First-principles data

[HSE06 at r2SCAN's lattice] wurtzite aluminum nitride, complex formed by Al-site Si and a N interstitial, charge +1, Cs symmetry, local vibrational mode: the highest of 2, mainly a stretch of N-N: vibrational frequency in the harmonic approximation = 1420 cm-1
[transition-state theory on RPBE//r2SCAN+rVV10] Ge(111), with one H on each top Ge atom, etch step (*Ge)SiBr3 + HF(g) → *GeH + SiBr3F(g) (HF breaking the last Si-Ge back bond), 1.25 nm² cell (remark: r2SCAN+rVV10 missed its lab check on barriers): log10 of the elementary-step rate per free surface site in s⁻¹ from the gas at p = 1 Torr and T = 25 °C = -27.3, log10 of the elementary-step rate per free surface site in s⁻¹ from the gas at p = 1 Torr and T = 250 °C = -14.5, log10 of the elementary-step rate per free surface site in s⁻¹ from the gas at p = 1 Torr and T = 600 °C = -7.5
[HSE06-D3(BJ)//r2SCAN+rVV10 with a CCSD(T) cluster correction] Si(100)-(2×1) with a monolayer of hydrogen (one H on every dimerized Si), reaction Si-H* + SiH3(NMe2) → Si-SiH3* + HNMe2 (ligand exchange on a hydrogen-ended surface), in-plane supercell area of 1.18 nm² (remark: not checked against measurements): transition-state energy above the adsorbed reactants = 1.03 eV, saddle-point energy relative to the reactant asymptote = 0.57 eV, reverse barrier from the adsorbed products = 0.78 eV, overall activation energy (maximum energy increase from any state to any later state, including desorption) = 1.03 eV
[RPBE//r2SCAN+rVV10] H-covered AlN(0001) surface, neutral Y atom on Al's site, 3/4 of top-layer atoms capped by H, 1.00 nm² supercell (remark: r2SCAN+rVV10 missed its lab check; includes a rearrangement of the surface): segregation energy from the fifth atomic layer to the top atomic layer (a covered site) (negative if favourable) = -2.59 eV, segregation energy from the fifth atomic layer to the top atomic layer (a threefold site) (negative if favourable) = -2.55 eV, segregation energy from the fifth atomic layer to the third atomic layer, negative if favourable = 0.03 eV
[r2SCAN ΔSCF on r2SCAN+rVV10 geometries] W(110), with half a layer of O in threefold hollows (2×1), Cl atom (in Cl3Hf; bonded to Hf, and to 2 W of the surface) of the adsorbed product of the step HfCl4 → HfCl3* + Cl*, coverage 0.88 per nm² (remark: not checked against measurements; the product may have lower forms): Cl 2p3/2 BE shift (after adding the work function of the surface without adsorbates, reference: Cl attached to Hf in HfCl4 vapor) = -2.09 eV, Cl 2p3/2 BE shift, initial-state part (adsorbate-free surface WF added, reference: Cl bonded to Hf in gas-phase HfCl4) = 0.53 eV, electronic relaxation part of the work-function-corrected chlorine 2p3/2 XPS shift vs. Cl attached to Hf in HfCl4 vapour (Φ of the adsorbate-free surface added) = -2.62 eV
[HSE06 hybrid DFT] zirconium orthosilicate (ZrSiO4) (I41/amd, no. 141), Si monovacancy, total magnetic moment 1 μB for q = -1 and 0 μB for q = -2, metastable configuration at q = -2 (remark: one charge is never the lowest (negative U); one vibration describes it poorly; from an extrapolated curve; such barriers missed their lab check, and real ones can be far lower): hole capture barrier Eb (classical, CCD, initial charge state q = -2) = 0.98 eV
[harmonic transition-state theory on optB88-vdW//rev-vdW-DF2] dissociation of adsorbed AlClF into AlF* and Cl* on Al-terminated ZrAl3(110) (D0₂₃ structure) (remark: the same calculation in rev-vdW-DF2 missed its lab check on barriers): log10 of the forward rate constant in s⁻¹ at 200 °C = 8.8, log10 of the forward rate constant in s⁻¹ at 300 °C = 9.6, log10 of the forward rate constant in s⁻¹ at 400 °C = 10.1, log10 of the site-normalized backward rate constant in s⁻¹ at unit coverages, 300 °C = 11.5
[HSE06 hybrid DFT] interstitial H in amorphous In-Sn-Zn oxide (In:Sn:Zn = 3:1:2), Fermi level at the conduction band minimum, against ½H2 (remark: a learned potential made the glass; not checked against measurements; some of its traps are shallow in r2SCAN, and may ionise in a larger cell): site-to-site standard deviation of the formation energy in charge state -1 = 0.24 eV
[rev-vdW-DF2] Cl loss from SiH2Cl2* to give SiH2Cl* and Cl* on the Si-terminated (112) facet of tetragonal-phase WSi2 already carrying 12.9 O adatoms per nm², in-plane cell area 1.24 nm² (remark: this method missed its lab check on clean surfaces' barriers; the barrier may be too high, as the path starts above the reactants' lowest state; the surface itself rearranges; the layer rearranges into a higher form than its reference, and a lower one may exist; may include a further rebuilding of the surface): TS energy vs. gas-phase reactant = 2.09 eV
[PBEsol on HSE06 geometries] amorphous Al2O3 on amorphous InGaZnO4, Sn on Ga's site with added F (charge 0; 2.8 Å into the amorphous InGaZnO4 from the interface; nearest its centre are O at 1.5 Å, Ga at 1.7 Å and O at 1.8 Å) in a stack (remark: atoms' shifts narrowly missed their lab check; one small model of the interface; includes a wider rearrangement of the stack): defect-induced O 1s core-level binding-energy shift without final-state effects, for an individual atom 4.0 Å from the defect centre = -0.04 eV, defect-induced O 1s core-level binding-energy shift without final-state effects, for an individual atom 4.2 Å from the defect centre = -0.09 eV, defect-induced Ga 2p core-level binding-energy shift without final-state effects, for an individual atom 4.2 Å from the defect centre = 0.42 eV, defect-induced Ga 2p core-level binding-energy shift without final-state effects, for an individual atom 4.3 Å from the defect centre = -0.11 eV, defect-induced Ga 2p core-level binding-energy shift without final-state effects, for an individual atom 4.4 Å from the defect centre = -0.10 eV
[r2SCAN+rVV10] substrate-free Hf0.5Zr0.5O2 film with a thickness of 6 cation layers, cut parallel to the (100) plane of the polar Pca21 crystal, P along c, Hf/Zr alternating planes, 1×2, bare, 1×Ba_Hf and 1×V_O per 51 Å² cell, dopants in the top cation layer at the undoped film's lower-vacuum-level face (remark: not checked against measurements): average effective coordination number (ECN) of barium atoms = 4.3, average bond length around barium = 2.622 Å, average Bader charge of Ba = 1.61 e, minimum Ba–oxygen vacancy separation = 1.96 Å, mean change in the vectors of bonds distant from the dopant sites = 0.02 Å
[RPBE] Ru at the Rh/TiN coincidence phase boundary with (111) planes facing each other and N-terminated TiN, one solute per 1.00 nm² of interface, lattice-matched at 16:13 surface cells with a 13.9° twist, mismatch strain of -0.4% and -0.4% taken up by TiN (remark: the same calculation in r2SCAN missed its lab check; an idealized interface, with no sites tried inside the TiN): Rice-Wang ΔW_sep per solute, solute retained on the cleaved Rh surface (< 0 embrittling) = 0.00 eV
[HSE06 ΔSCF on r2SCAN+rVV10 geometries] (0001) face of hexagonal-phase La2O3 after hydroxylation, with OH at an areal density of 10.0 nm⁻², C atom (in C9H24HfN3; bonded to 2 H, N and C; one of 3 alike) of the adsorbed product of the step O-H* + Hf(NEtMe)4 → O-Hf(NEtMe)3* + HNEtMe, coverage 0.83 × 10¹⁴ cm⁻² (remark: not checked against measurements; one of several forms of this termination; the surface is metastable, as it has a lower form; the product may have lower forms; a little less sure, as it converged slowly): C 1s binding energy shift relative to C bonded to 2 H, N and C in gas-phase Hf(NEtMe)4 = -1.41 eV
[PBEsol ΔSCF on r2SCAN+rVV10 geometries] bare CoSi2(111) slab whose topmost trilayer is Si–Co–Si, C atom (bonded to 3 C and O) of intact adsorbed tBuOH, coverage 0.91 × 10¹⁴ cm⁻² (remark: not checked against measurements): core-level C 1s binding-energy shift (relative to C bonded to O and 3 C in gaseous tBuOH, after adding the adsorbate-free surface's work function) = -0.13 eV
[PBEsol + defect scattering theory] Al8Mo3 (C2/m, no. 12), complex formed by the N interstitial and a Mo monovacancy, vacancy at the 2a Wyckoff position of Mo, unit cell with β = 101° (remark: not checked against measurements; only the initial slope, as a whole at.% may add far less; may not be converged with the cell's size): direction-averaged residual resistivity per atomic percent in the dilute limit = 2400 μΩ cm per at.%
[HSE06//r2SCAN+rVV10] initially bare 4H-SiC(11-20), after adsorbing 11.2 F per nm², 1.07 nm² cell (remark: a rebuilt layer, which a real surface needn't reach; r2SCAN+rVV10 missed its lab check on level shifts): vacuum-level shift ΔE_vac from the unmodified surface, with the slab-interior potential as reference = 1.54 eV